Calculated properties

## the transition state of the gas-phase ligand exchange Sn(CH3)4 + AlCl3 → Sn(CH3)3Cl + Al(CH3)Cl2, singlet path
ωB97X-D3(BJ) results
Al-C distance (forming bond): 2.01 Å
Mayer bond order (MBO) of the Al–C bond being formed: 0.82

## amorphous indium zinc oxide with an atomic In:Zn ratio of 2:1, O atom (bonded to 2 In and 2 Zn at 1.95 to 2.26 Å), quenched, defect-free, sample ID 3
LAK on r2SCAN geometries results
remark: such values missed their lab check; a learned potential made the glass; the sign means little, as η is near 1
NQCC C_Q for ¹⁷O: 2.69 MHz

## vacancy-compensated Ca-doped HfO₂ (monoclinic, P21/c) with 6.25% Ca on cation sites and 3.12% vacancies on O sites, epitaxial constraint: polar phase (001), biaxial strain 0%, orientation of lowest energy for this phase, 1 SQS, Hf₃₀Ca₂O₆₂
GGA-PBEsol results
remark: not checked against measurements
energy difference from the polar Pca2_1 film, E − E_film(Pca2_1): -32.9 meV per formula unit

## reaction Hf(CH3)(NH2)Cp2* + H* → Hf(NH2)Cp2* + CH4* on Hf/N-terminated HfN(100)
RPBE//rev-vdW-DF2 results
remark: this method puts whole depositions too far uphill
reaction energy with each species adsorbed separately: -0.07 eV

## ferroelectric Pca2_1 Hf₀.₅Zr₀.₅O₂(001) film sandwiched between O-terminated RuO₂(100) electrodes under short-circuit conditions, 8 cation planes thick, ordered alloy, rutile RuO2 strained to fit the film, abrupt single-domain model, polarization counted from cubic fluorite, with 1 O added for each outermost cation at its top interface
LDA on r2SCAN+rVV10 geometries results
remark: not checked against measurements; an energy is sensitive to spin
[E(P↑) − E(P↓)]/A: -0.92 J/m2

## β-silicon nitride in P6₃/m, No. 176, Sc substitutional on Si (Sc_Si), charge 0, spin 1/2, about Cs symmetry, nucleus: Si with 4 N at 1.66 to 1.77 Å, 3.61 Å from the atom with the most spin, mean of 2 alike
DD-PBE0 on HSE06 geometries results
remark: the isotropic part lacks core polarization
isotropic hyperfine interaction with the ²⁹Si nucleus: 3.88 MHz
silicon-29 dipolar hyperfine coupling constant (A∥ − A_iso)/2: -0.29 MHz

## a single Pt adatom on Rh(110)
transition-state theory on PBEsol results
remark: the same calculation in r2SCAN+rVV10 missed its lab check on barriers
hopping rate per path in the second easiest direction at 25 °C: 1e-16 s⁻¹
hopping rate per path in the second easiest direction at 100 °C: 4.8e-11 s⁻¹
hopping rate per path in the second easiest direction at 250 °C: 0.00014 s⁻¹
hopping rate per path in the second easiest direction at 400 °C: 0.54 s⁻¹

## bare (110)-oriented NiAl surface, ordered monolayer of the thiol C12H10S (R-SH → RS* + ½ H2, R = biphenyl-4-yl), grafting density 4.33 molecules/nm², 2 per simulation cell
BEEF-vdW on rev-vdW-DF2 geometries results
remark: not checked against measurements
grafting energy per molecule from the vapour onto the ungrafted surface (favourable when negative): -1.32 eV
bare-surface work function Φ_0: 4.89 eV

## Si in Fd-3m, O on Si's site at the 30° Shockley partial, Burgers vector 1/6⟨112⟩, line along ⟨110⟩, glide plane (111), core structure: glide set, with its core atoms paired along the line, one defect per 15.4 Å of line
r²SCAN results
remark: this method missed its lab check
binding energy to the dislocation (positive = attractive) at a Fermi level 0.14 eV above the VBM: 1.74 eV
binding energy to the dislocation (positive = attractive) at a Fermi level 0.73 eV above the VBM: 1.56 eV

## clean GaAs(111)A-(2×2) surface, reaction Al(CH3)3(g) → Al(CH3)2* + CH3* (dissociative adsorption; Al(CH3)2 goes to the As atom and CH3 to the Ga atom) at two bonded surface atoms (bare Ga and bare As), 1.66 nm² surface cell
transition-state theory on r2SCAN+rVV10 results
remark: this method missed its lab check on barriers
log10 of the reaction rate per free site in s⁻¹ from the gas at 1 Torr and 400 °C: 4.1
log10 of the reaction rate per free site in s⁻¹ from the gas at 1 Torr and 550 °C: 3.2
log10 of the reaction rate per free site in s⁻¹ from the gas at 1 Torr and 700 °C: 2.6
log₁₀ of the first-order rate constant for reaction from the adsorbed state, in s⁻¹, at 400 °C: 11.5
log₁₀ of the first-order rate constant for reaction from the adsorbed state, in s⁻¹, at 550 °C: 11.7
log₁₀ of the first-order rate constant for reaction from the adsorbed state, in s⁻¹, at 700 °C: 11.9

## a-In–Ga–Zn–O with cation ratio In:Ga:Zn = 10:1:1, O atom (bonded to 2 In and 2 Zn; 3.53 Å from the defect) at an O vacancy with one H 2.1 Å away (charge -1; as H on metal; the missing O was bonded to 3 In and 1 Zn; the metals nearest to the vacant site are In at 1.6 Å, In at 1.8 Å, Zn at 2.4 Å, In at 2.8 Å and In at 3.5 Å)
r²SCAN results
remark: such values missed their lab check; a learned potential made the glass; it may ionize in a larger cell; metals trap two of the electrons, and in HSE06 such forms are almost never as stable as charge +1
NQCC C_Q for ¹⁷O: 1.19 MHz
EFG asymmetry parameter η: 0.73

## rearranged form of bare monoclinic HfO2(001), then modified (added HCl: 0.9 per nm²), recoil ejection of H from the surface, individual trajectory of hydrogen recoiling perpendicularly outward from the very top of the slab, initial kinetic energy 5.566 eV, 1 H–O bond to the surface, 0 K, 1.06 nm² cell
r2SCAN molecular dynamics results
H rise (t = 1.82 fs): 0.53 Å
H rise (t = 4.69 fs): 1.04 Å
H rise (t = 9.85 fs): 1.54 Å
H rise (t = 17.45 fs): 2.06 Å

## cubic scandium(III) oxide, diffusion of interstitial W, path: the lowest for long-range travel, charge +2
r²SCAN results
remark: the supercell may bias an open shell's anisotropy; not checked against measurements
minimum eigenvalue of ΔP_ij = P_ij(saddle) − ⟨P_ij(ground state)⟩, averaged over orientations, P being the elastic dipole tensor (positive for expansion): -13.4 eV
ΔP_2 (ΔP_1 ≤ ΔP_2 ≤ ΔP_3), principal values of the saddle-point elastic dipole minus the orientation-averaged ground-state dipole, positive = expansive: -1.1 eV
largest principal value of the saddle-point elastic dipole tensor relative to the orientationally averaged ground-state dipole tensor (positive for lattice expansion): 8.5 eV

## divanadium nitride in P-31m, No. 162, diffusion of interstitial Rh
PBEsol on r2SCAN geometries results
remark: not checked against measurements
in-plane migration barrier, (001) plane: 2.06 eV
migration barrier in all three dimensions: 2.98 eV
dissolution energy of Rh at the rate-limiting saddle point (reference: bulk rhodium): 6.55 eV

## beta-Ga2O3 in C2/m, Al on Ga's site next to Li on Ga's site, charge 0, spin 1, on the Ga site with 4 O at a mean 1.84 Å and the Ga site with 6 O at a mean 2.00 Å, about C1 symmetry, nucleus: O with 2 Ga at 1.89 to 2.01 Å and 1 Li at 1.96 Å, with the most spin
HSE results
¹⁷O Fermi contact term: -29.7 MHz
¹⁷O anisotropic hfi parameter (A∥ − a)/2: -62.9 MHz
¹⁷O C_Q: -12.3 MHz
EFG asymmetry parameter η: 0.53
spin-up minus spin-down electron count in the atom's Voronoi cell: 0.823 electrons
s-projected spin magnetization within the atom's PAW sphere: 0.013 electrons

## a-In–Ga–Zn–O with cation ratio In:Ga:Zn = 1:3:6, O atom (of those within 4 Å) whose 1s level changes most at an O vacancy (charge +2)
r2SCAN with a full core hole results
remark: such values missed their lab check; a learned potential made the glass; some sites aren't minima in HSE06; most sites include a lasting rearrangement of the glass
⟨ΔE_centroid⟩ (O K-edge XAS, same atom with defect minus without, mean over the 3 sites bonded to 1 Ga and 2 Zn): 0.07 eV
⟨ΔE_centroid⟩ (O K-edge XAS, same atom with defect minus without, mean over the 6 sites bonded to 1 Ga and 3 Zn): -0.22 eV
average defect-induced shift in the spectral centroid of the O K edge, same atom with and without the defect, for the 4 absorbing sites bonded to 1 In, 1 Ga and 1 Zn: -0.05 eV
average defect-induced shift in the spectral centroid of the O K edge, same atom with and without the defect, for the 7 absorbing sites bonded to 1 In, 1 Ga and 2 Zn: -0.06 eV
⟨ΔE_centroid⟩ (O K-edge XAS, same atom with defect minus without, mean over the 3 sites bonded to 1 In and 3 Zn): 0.08 eV
mean O K-edge center-of-mass shift with respect to the defect-free structure at the same site, 3 sites bonded to 4 Zn: -0.14 eV